Calculated properties

With r2SCAN+rVV10, we obtain for a surface Al atom (bonded to H and 3 N; 0.1 Å above the adsorbate-free surface's top heavy atom) beside reacted SiH4 (split into SiH3 (on N) and H (on Al)) on clean AlN(10-10) (at a coverage of 1.08/nm²) (remark: other products may be lower) an Al–H bond length of 1.61 Å, a smallest bonded Al–N distance of 1.88 Å and a largest bonded Al–N distance of 1.96 Å.